DFT results

1. Sr<sub>3</sub>SnO in P6<sub>3</sub>/mmc, #194, (20-21)-oriented surface: r²SCAN surface energy per unit area 0.79 J m⁻²
2. BaLa2Te4 in I-42d, (100) surface: r²SCAN+rVV10 (remark: may be polar) surface energy per unit area 0.78 J m⁻²
3. Ni2Ge in Pnma, (100) surface: r²SCAN (remark: on (100), next to Ni) r2SCAN activation energy for H<sub>2</sub>O dissociation from the gas phase 0.50 eV, dissociation barrier of adsorbed H<sub>2</sub>O (r2SCAN) 1.13 eV, H<sub>2</sub>O dissociation TS energy (r2SCAN) 0.5 eV, r2SCAN energy of H<sub>2</sub>O fragments coadsorbed on neighboring sites 0.20 eV
4. Y<sub>3</sub>Ni<sub>2</sub>C<sub>4</sub>I in Amm2, #38: r²SCAN calculated E<sub>gap</sub> 0.00 eV
5. TaV<sub>4</sub>S<sub>8</sub> in Cm, #8: HSE calculated E<sub>gap</sub> 0.95 eV
6. MgZn<sub>4</sub>TeO<sub>8</sub> in P4<sub>3</sub>2<sub>1</sub>2, #96: HSE cell volume per atom 11.2 Å³/atom
7. ScZr<sub>2</sub>PS<sub>4</sub> in R-3m, #166: r²SCAN cell volume per atom 21.6 Å³/atom
8. Y<sub>2</sub>OsIr<sub>3</sub> in R-3m, #166, (02-21)-oriented surface: r²SCAN vacuum work function 4.00 eV
9. CeThO<sub>4</sub> in Fd-3m, #227: r²SCAN crystal density 8.60 g cm⁻³, energy above the convex hull of competing phases 9 meV/atom, atomization energy per atom 7.49 eV per atom
10. HfWC<sub>2</sub> in P6<sub>3</sub>/mmc, #194, (10-13)-oriented surface: r²SCAN surface energy per unit area 2.87 J m⁻²
11. CsTaMoSe<sub>2</sub>S<sub>2</sub> in Pmm2, #25: r²SCAN+rVV10 crystal density 6.09 g cm⁻³, energy above the convex hull of competing phases -17 meV/atom, atomization energy per atom 5.01 eV per atom
12. Be<sub>4</sub>ON<sub>2</sub> in R3m, #160: r²SCAN+rVV10 bulk modulus K 223 GPa
13. NaNdS<sub>2</sub> in R-3m, #166: DD-RSH-CAM (remark: 4f levels left out) calculated E<sub>gap</sub> 3.65 eV
14. Ta<sub>3</sub>S in P4/nmm, #129: r²SCAN+D4 cell volume per atom 17.4 Å³/atom
15. Hf<sub>2</sub>BN in Cmcm, #63: RPA on RPBE's orbitals, for r²SCAN's lowest face RPA surface energy 1.96 J m⁻²
16. CdInSbTe in R3m, #160, (01-15)-oriented surface: r²SCAN+rVV10 (remark: may be polar) surface energy per unit area 0.60 J m⁻²
17. Al<sub>2</sub>TeO<sub>6</sub> in Pnma, #62, (100)-oriented surface: r²SCAN surface energy per unit area 1.75 J m⁻²
18. ordered WSe<sub>1.5</sub>S<sub>0.5</sub> in P6<sub>3</sub>/mmc, #194, (0001)-oriented surface: r²SCAN surface energy per unit area 0.04 J m⁻²
19. Y<sub>3</sub>PdAg in R3, #146: r²SCAN net magnetic moment μ 0.05 μB per atom
20. Sn5As6 in P-3m1: r²SCAN cell volume per atom 26.6 Å³/atom
21. KLiAgSbS<sub>4</sub> in I-4, #82: r²SCAN's bands and phonons, by Fröhlich's formula larger of the electron and hole Fröhlich coupling constants, using r2SCAN phonons 1.9
22. SrErPt<sub>4</sub> in F-43m, #216, (100)-oriented surface: r²SCAN surface energy per unit area 1.14 J m⁻²
23. RaGeO3 in P63/mmc: r²SCAN net magnetic moment μ 0.00 μB per atom
24. KTa<sub>4</sub>C<sub>2</sub>N<sub>4</sub> in P2<sub>1</sub>/m, #11: r²SCAN net magnetic moment μ 0.00 μB per atom